Computed values

compound	method	remark	result	experiment
P21/c Pb2O3(10-1) on P63mc BeO(10-10)	r2SCAN+rVV10 with HSE06 band edges	-	valence band offset of Pb2O3 with respect to BeO 1.69 eV; conduction band offset of Pb2O3 with respect to BeO -5.91 eV	-
P42/mnm MgF2(101) on R3m InSe(0001)	r2SCAN+rVV10 with HSE06 band edges	-	valence band offset of MgF2 with respect to InSe -4.66 eV; conduction band offset of MgF2 with respect to InSe 3.85 eV	-
R-3m CdCN2(01-12)/Pa-3 ZnSe2(110) heterojunction	r2SCAN+rVV10 with HSE06 band edges	-	valence band offset of CdCN2 with respect to ZnSe2 -0.48 eV; conduction band offset of CdCN2 with respect to ZnSe2 1.46 eV	-
F-43m GaP(100) on P-4m2 InGaP2(001) [zincblende (100)], fit 3	r2SCAN+rVV10 with dielectric-dependent hybrid r2SCAN band edges	not checked against measurements	valence band offset of GaP with respect to InGaP2 -0.12 eV; conduction band offset of GaP with respect to InGaP2 0.29 eV	-
F-43m ZnS(100)/I4/mmm Sr2TiO4(001) heterojunction	r2SCAN+rVV10 with HSE06 band edges	-	valence band offset of ZnS with respect to Sr2TiO4 1.14 eV; conduction band offset of ZnS with respect to Sr2TiO4 1.01 eV	-
P6_3/mmc Al5C3N(0001)/F-43m AlSb(111)B heterojunction	r2SCAN+rVV10 with HSE06 band edges	-	valence band offset of Al5C3N with respect to AlSb -1.88 eV; conduction band offset of Al5C3N with respect to AlSb -1.13 eV	-
Fm-3m CaS(100)/P2_1/c La2SiO5(10-1) heterojunction	r2SCAN+rVV10 with HSE06 band edges	-	valence band offset of CaS with respect to La2SiO5 1.75 eV; conduction band offset of CaS with respect to La2SiO5 -1.09 eV	-
I4/mmm Ca4As2O(001)/F-43m ZnS(110) heterojunction	r2SCAN+rVV10 with HSE06 band edges	-	valence band offset of Ca4As2O with respect to ZnS 1.34 eV; conduction band offset of Ca4As2O with respect to ZnS -0.20 eV	-
F-43m GaAs(100)/F-43m AlAs(100) heterojunction, lattice match 2	HSE06	-	valence band offset of GaAs with respect to AlAs 0.54 eV	the interface of GaAs with AlAs: valence band offset = 0.5 eV (GaAs's edge is the higher)
R3m GeTe(11-20)/Cmcm Ta3N5(001) heterojunction	r2SCAN+rVV10 with HSE06 band edges	-	valence band offset of GeTe with respect to Ta3N5 2.18 eV; conduction band offset of GeTe with respect to Ta3N5 0.65 eV	-
Pmc2_1 AlGaN2(010) [wurtzite (10-10)]/Ia-3 Sc2O3(100) heterojunction	r2SCAN+rVV10 with HSE06 band edges	-	valence band offset of AlGaN2 with respect to Sc2O3 1.03 eV; conduction band offset of AlGaN2 with respect to Sc2O3 -0.26 eV	-
P-4m2 Ga2AsP(100) [zincblende (110)]/Fd-3m Ge(110) heterojunction	r2SCAN+rVV10 with HSE06 band edges	not checked against measurements	valence band offset of Ga2AsP with respect to Ge -0.76 eV; conduction band offset of Ga2AsP with respect to Ge 0.33 eV	-